Calculated properties

According to a mean-field microkinetic model on RPBE//rev-vdW-DF2 (worse than guessing on published processes), thermal atomic layer deposition of Ni2Al3 on the Al-terminated Ni2Al3(10-11) surface from Ni(iPr-amd)2, followed by AlI3 and then H2 (doses: 10 Pa for 2 s then 100 Pa for 10 s then 100 Pa for 10 s, with 5 s purges, iPr-amd: N,N'-diisopropylacetamidinate) (remark: this model missed its lab check; the precursor already loosens a ligand as it lands; the model has no sink for the precursor's carbon, so any that stays limits growth; saturation is unsure, as dense layers rebuild the surface; no growth of Ni2Al3, with solid AlN favoured; that may be false, as this functional puts deposition too far uphill) has a net per-cycle Al growth at 300 °C of -0.015 atoms/nm² and a net per-cycle Ni growth at 300 °C of -0.010 atoms/nm².